Compound, Space group, Theory, Bulk modulus B0 [GPa]
TlAuS, "C2/m, no. 12", r2SCAN, 24
ZrO(SeO₃), "Pnma, no. 62", r2SCAN+D4, 68
Pt2SiS6, R-3, r2SCAN+rVV10, 48
Au₂Sn, "P3̄m1, no. 164", r2SCAN+rVV10, 98
Lu₂Mg₂BeHfTi₂O₁₂, "I4₁/acd, no. 142", r2SCAN, 166
TiSBr, "Pmmn, no. 59", r2SCAN+rVV10, 30
LiMg₃Pd₃GeSb₂, "Imm2, no. 44", r2SCAN+rVV10, 91
LiIn₂Ga₄, "Fmmm, no. 69", r2SCAN, 49
LaNiAsO6, P6322, r2SCAN, 167
Hg2CdZnSe4, P-42m, r2SCAN+rVV10, 57
SmMnGa, "Pnma, no. 62", r2SCAN, 69
Y₂Tc₃Si, "P6₃/mmc, no. 194", r2SCAN+rVV10, 164
GaHf₃N₂, "P6₃/mmc, no. 194", r2SCAN+rVV10, 202
Sr₂MgBi₂, "Cmc2₁, no. 36", r2SCAN+rVV10, 31
LuScPd₄Ag₄, "Amm2, no. 38", PBEsol, 136
Lu₂Br₅Cl, "Pnc2, no. 30", r2SCAN, 14
K₃Na₂AlGe₂S₈, "P1, no. 1", r2SCAN, 18
NaCaI₃, "R3̄, no. 148", r2SCAN, 17
TiSe7, P21/m, r2SCAN+D4, 25
Na₇Ca₂Pd, "P4/nmm, no. 129", r2SCAN, 12
SnSiSe₄, "I4̄2m, no. 121", r2SCAN+rVV10, 27
HfNbONS₂, "P2₁, no. 4", r2SCAN, 161
copper chromium disulfide, "R3m, no. 160", r2SCAN+rVV10, 105
Ba₂PtTiO₆, "Fm3̄m, no. 225", r2SCAN, 180
CaZr₂NbIn₂, "P4/mmm, no. 123", PBEsol, 75
CaPdO₂, "C2/m, no. 12", r2SCAN, 128
InAlSb₂, "P4̄m2, no. 115", r2SCAN+rVV10, 52
Na2Ti3O7, P21/m, r2SCAN+U, 104
TaCrB2, Amm2, r2SCAN, 300
Ca₅Sm₂Rh, "Cmcm, no. 63", PBEsol, 27
HfTa7Ge8As7Se, Pm, r2SCAN, 151
PbHg3Ti4O12, R-3, r2SCAN+rVV10, 170